Simulation summary

compound	system	theory	remark	quadrupole coupling C_Q of ¹⁷O [MHz]
amorphous InGaZnO4 (cooled at 270 K/ps)	O atom (bonded to 2 In and 1 Ga at 1.82 to 2.12 Å), defect-free, quenched sample 6	r2SCAN with semicore states	such values missed their lab check; a learned potential made the glass	5.46